transfer of one oxygen atom from adsorbed IrO(acac) to the Ir(111) surface to leave adsorbed Ir(acac), acac: acetylacetonate / rev-vdW-DF2 / iridium-oxygen distance in the activated complex (bond being broken) 2.52 Å / ν‡ (magnitude of the imaginary frequency, fixed slab) 166 1/cm / q<sub>Bader</sub>(ads) at the TS -0.53 e / zero-point vibrational energy correction to the forward reaction barrier -0.02 eV